{"compound": "ordered Cd0.5Hg0.5Se0.875Te0.125", "space_group": "Pmm2, No. 25", "method": "PBEsol", "energy of formation [eV per atom]": -0.36}
{"compound": "Ta6MoW4Ru", "space_group": "Imm2, No. 44", "method": "r2SCAN+rVV10", "theoretical band gap [eV]": 0.00}